{"formula": "Σ41 (540)[001] symmetric tilt grain boundary in diamond-cubic Si", "xc": "DFT-PBEsol", "remark": "from thin grains and few k-points, so it can be tenths of an eV off; may depend on the cell's size", "highest occupied level relative to the bulk valence band maximum [eV]": 0.13, "lowest unoccupied level relative to the bulk conduction band minimum [eV]": 0.00}
{"formula": "Σ17 (410)[001] symmetric tilt grain boundary in rutile TiO2", "xc": "DFT-r2SCAN", "remark": "from thin grains and few k-points, so it can be tenths of an eV off; the two grains' band edges are offset, which narrows the gap; may depend on the cell's size", "highest occupied level relative to the bulk valence band maximum [eV]": -0.15, "lowest unoccupied level relative to the bulk conduction band minimum [eV]": 0.08}
{"formula": "diamond-structure C asymmetric tilt GB (Σ = 3, GB planes (55-1) and (117), tilt axis [1-10])", "xc": "DFT-PBEsol", "remark": "from thin grains and few k-points, so it can be tenths of an eV off; the two grains' band edges are offset, which narrows the gap; the boundary was relaxed in a higher electronic state", "highest occupied level relative to the bulk valence band maximum [eV]": -0.05, "lowest unoccupied level relative to the bulk conduction band minimum [eV]": -2.38}
{"formula": "(401) twinning boundary in the β polymorph of Ga2O3", "xc": "DFT-PBEsol", "remark": "from thin grains and few k-points, so it can be tenths of an eV off; the two grains' band edges are offset, which narrows the gap", "highest occupied level relative to the bulk valence band maximum [eV]": 0.19, "lowest unoccupied level relative to the bulk conduction band minimum [eV]": -0.20}